Calculated properties

r2SCAN on r2SCAN+rVV10 geometries run on bare GaAs(110), surface As atom (bonded to 3 Ga, and to Ga of the adsorbate; 0.2 Å below the adsorbate-free surface's top heavy atom) beside reacted GaMe3 (split into C2H6Ga (on As) and CH3 (on Ga)), coverage 0.74 per nm² (remark: other products may be lower) finished: Bader charge of As (ground state) = -0.78 e, Bader charge of As (with the core hole, counting its charge) = -0.80 e